Task: estimate the r2SCAN+rVV10 result for CaRe<sub>3</sub>(OH)<sub>3</sub>S<sub>4</sub>·3H<sub>2</sub>O (P-3, No. 147).
Answer: gap slope with pressure 8.8 meV/GPa, calculated gap slope with log volume -0.37 eV, calculated least direct gap slope with log volume -0.43 eV and hydrostatic bulk modulus 42.1 GPa

Q: What does r²SCAN give for Ni<sub>2</sub>PdY<sub>2</sub> (Immm, No. 71)?
A: The plasma frequency is 3.92 eV, the rms Fermi velocity is 3.62 ×10⁵ m/s, the resistivity times mean free path is 12.8 ×10⁻¹⁶ Ω m², the lowest plasma frequency is 3.42 eV, the highest plasma frequency is 4.27 eV and the resistivity times mean free path along best axis is 10.7 ×10⁻¹⁶ Ω m².

Task: estimate the r²SCAN result for La2RhPtGe4 (Amm2).
Answer: elastic constant (C11) 165 GPa, elastic constant (C12) 68.8 GPa, elastic constant (C13) 97.2 GPa, elastic constant (C22) 155 GPa, elastic constant (C23) 70.8 GPa and elastic constant (C33) 175 GPa

Q: What does r²SCAN give for Cu<sub>2</sub>Ga<sub>2</sub>Sc<sub>3</sub> (Immm, No. 71)?
A: The states at the Fermi level is 0.56 per eV per atom.

Q: What does r²SCAN give for Al<sub>11</sub>MnSr (C2/m, No. 12)?
A: The quadrupole coupling size (Mn) is 12.0 MHz and the highest NQR line (Mn) is 3.59 MHz.

Q: What does r²SCAN give for Co<sub>17</sub>H<sub>3</sub>Y<sub>2</sub> (R-3m, No. 166)?
A: The formation energy is -0.1 eV per atom.

Task: estimate the r²SCAN result for CHfSnZr (P6<sub>3</sub>mc, No. 186).
Answer: interband ε2 (0.5 eV) 21, interband ε2 (0.75 eV) 26, interband ε2 (1 eV) 23, interband ε2 (1.25 eV) 18, interband ε2 (1.5 eV) 17 and interband ε2 (2 eV) 16

Q: What does r²SCAN give for MnNa<sub>3</sub>Sc<sub>2</sub>Se<sub>6</sub> (C2/m, No. 12)?
A: The net magnetic moment is 0.3 μB per atom.

Task: estimate the r2SCAN+rVV10 result for SrNiSb (C2/m).
Answer: interband ε2 (0.5 eV) 25, interband ε2 (0.75 eV) 11, interband ε2 (1 eV) 10, interband ε2 (1.25 eV) 14, interband ε2 (1.5 eV) 12 and interband ε2 (2 eV) 11

Task: estimate the r²SCAN result for InPt<sub>2</sub>Y (Amm2, No. 38).
Answer: permittivity at 633 nm (ε1) -6.0 and permittivity at 633 nm (ε2) 19

Task: estimate the r²SCAN result for Cu13Zn3 (P-6m2).
Answer: calculated band gap 0.0 eV

Task: estimate the r2SCAN shifted to the HSE06 gap result for HfO<sub>8</sub>P<sub>2</sub>Sr (C2/c, No. 15).
Answer: refractive index at 589 nm (along b) 1.66, refractive index at 589 nm (nearly perpendicular to the ab plane) 1.67 and refractive index at 589 nm (at 9° from a) 1.70